{"formula": "B2 CoAl", "sg": "Pm-3m", "case": "+1.5% shear strain between [001] and [110]", "xc": "LDA", "electronic density of states near the Fermi level (within about 0.2 eV) [states/eV per atom]": 0.464, "mean Fermi speed [10⁵ m/s]": 3.216, "E_strain [meV per atom]": 1.252, "shear stress component [GPa]": 2.446}
{"formula": "PbZnSeTe", "sg": "Cc", "xc": "r²SCAN", "remark": "doubtful: this method may have relaxed the cell to another structure than the given one", "lowest optical phonon frequency at Γ (imaginary shown as negative) [1/cm]": 28.46, "average high-frequency dielectric constant": 10.00}
{"formula": "AlScZnSe3Te", "sg": "P1", "xc": "LDA", "cell volume per atom [Å³/atom]": 26}
{"formula": "ordered Cd0.5Mg0.5S0.25Se0.75", "sg": "Amm2", "xc": "HSE06", "remark": "without LO-TO splitting", "highest phonon wavenumber at q = 0 (without LO–TO splitting) [1/cm]": 309}